Computed values

According to DFT (PBEsol), Zn substituting for Fe in Fr3FeF6 (Fm-3m) (1 in 4) has a net μ_spin per cell of 14 μ_B and a max. atomic spin moment ms of 3.757 μ_B.

According to DFT (r2SCAN), Tl substituting for Ga in SrIn6Ga2 (P4/mmm) (1 in 8) has a density of electronic states g(E) within roughly 0.4 eV on either side of the Fermi level of 0.405 states/eV per atom.